r2SCAN gives an In atom (bonded to 6 O; 3.94 Å from the defect) at an O vacancy (charge +2; the missing O was bonded to 3 In and 1 Ga; nearest metals In at 2.1 Å, In at 2.2 Å, In at 2.6 Å, Ga at 2.6 Å and In at 3.6 Å) in a-InGaO (In:Ga = 3:1) (remark: not checked against measurements; a learned potential made the glass; without the cell's charged background, about 0.2 eV higher per unit of positive charge; with the core hole its sign may differ) an initial-state In 1s binding-energy shift (relative to its element's mean in the defect-free film) of 0.34 eV and an initial-state In 1s binding-energy shift (relative to the same atom without the defect) of 0.29 eV.
r2SCAN gives an In atom (bonded to 4 O; to 5 O without the defect; 2.49 Å from the defect) at an O vacancy with one H 2.5 Å away (charge -1; as H on metal; the missing O was bonded to 3 In; the metals nearest to the vacant site are In at 1.7 Å, In at 2.0 Å, In at 2.5 Å, In at 3.3 Å and In at 4.0 Å) in amorphous In2O3 (remark: not checked against measurements; a learned potential made the glass; it may ionize in a larger cell; metals trap two of the electrons, and in HSE06 such forms are almost never as stable as charge +1; without the cell's charged background, about 0.2 eV higher per unit of positive charge; with the core hole its sign may differ) an initial-state In 1s binding-energy shift (relative to its element's mean in the defect-free film) of 0.27 eV and an initial-state In 1s binding-energy shift (relative to the same atom without the defect) of 0.54 eV.
r2SCAN predicts that an In atom (bonded to 5 O; 3.88 Å from the defect) at an O vacancy holding one H (charge +1; as H on metal; the missing O was bonded to 1 In and 2 Zn; nearest metals Zn at 1.9 Å, In at 1.9 Å, Zn at 2.4 Å, In at 3.4 Å and In at 3.5 Å) in a-InZnO (In:Zn = 2:1) (remark: not checked against measurements; a learned potential made the glass; without the cell's charged background, about 0.2 eV higher per unit of positive charge; with the core hole its sign may differ) has an initial-state In 1s binding-energy shift (relative to its element's mean in the defect-free film) of 0.20 eV and an initial-state In 1s binding-energy shift (relative to the same atom without the defect) of 0.02 eV.
r2SCAN predicts that an In atom (bonded to 6 O; 2.99 Å from the defect) at interstitial H (charge -1; as H on metal; nearest metals Zn at 1.6 Å, In at 2.4 Å, Ga at 2.9 Å, In at 3.0 Å and In at 3.0 Å) in non-crystalline In–Ga–Zn oxide with [In]:[Ga]:[Zn] = 4:1:1 (remark: not checked against measurements; a learned potential made the glass; usually not the lowest form at this charge; without the cell's charged background, about 0.2 eV higher per unit of positive charge; with the core hole its sign may differ) has an initial-state In 1s binding-energy shift (relative to its element's mean in the defect-free film) of -0.13 eV and an initial-state In 1s binding-energy shift (relative to the same atom without the defect) of 0.02 eV.